Calculated properties

According to PBE, YGa3N4 (Pm) has a frequency of the lowest Γ-point optical mode (negative values denote imaginary frequencies) of 107.6 1/cm, a mean clamped-ion dielectric constant of 6.783 and a directionally averaged long-wavelength refractive index of 2.604.
At the WC level, HfTi2MoO8 (Imm2) (remark: doubtful: it includes the strain energy of another functional's geometry) shows a ΔHf of -2.97 eV per atom.